Computed values

PET-OMat-S (machine-learned potential) predicts that CoCuSi4 [R-3m] has an atomic volume of 13.7 A^3/atom.
r2SCAN meta-GGA predicts that neutral Zn on the Cd site (site 3 of 3) in Zn₂Cd₃MgO₆ [P3m1] (periodic cell with 48 atoms) has an average outward displacement of the defect's nearest neighbors of -0.188 Å and a maximum host-atom displacement of 0.283 Å.